First-principles data

vitreous HfO2, reaction Hf-O + H2 → Hf-H + H-O of one molecule with one Hf-O bond, at one 2.17 Å bond picked as typical, with the attacked Hf bonded to 7 O, and the leaving O to 4 Hf at angles of 101°, 106° and 130° to the bond, at the transition state by r2SCAN+rVV10 (remark: a learned potential made the glass; the attacked bond doesn't fully break) → Bader atomic charge Q of the attacked hafnium centre 2.57 e, Bader charge of the leaving oxygen -1.33 e, partial charge (Bader) on the attacking H of the molecule -0.51 e, Bader charge of the transferred hydrogen 0.61 e